## V6RhSi in Pm-3, Ga substituting for Si, 1 in 4
r2SCAN meta-GGA results
substitution energy: 0.80 eV

## MgPt2In in P4/mmm, Fe substituting for Pt, 1 in 16
DFT (PBEsol) results
substitution energy: 1.83 eV

## In3N2As in No. 156, Ge_In (site 1 of 6), 1-in-18 replacement
r2SCAN meta-GGA results
substitution energy: -0.19 eV

## GaAlPAs in No. 25, Cd_Al, 1-in-8 replacement
DFT-LDA results
remark: doubtful: it includes the strain energy of another functional's geometry
substitution energy: 1.68 eV

## Pt2AgS4 (platinum silver sulfide) in No. 141, Te_S, 1-in-16 replacement
PET-OMAD-S (machine-learned potential) results
substitution energy: 0.59 eV

## SiBi4Te7 in No. 164, Sb_Bi (site 1 of 2), 1-in-16 replacement
DFT-LDA results
substitution energy: 0.20 eV

## β-WP2, Pb_W, 1-in-12 replacement
SevenNet-l3i5 (machine-learned potential) results
substitution energy: 3.80 eV

## intermetallic Nb3Ru4In in No. 166, Zr_Nb (8-fold site), 1-in-12 replacement
DFT-LDA results
remark: doubtful: it includes the strain energy of another functional's geometry
substitution energy: -0.96 eV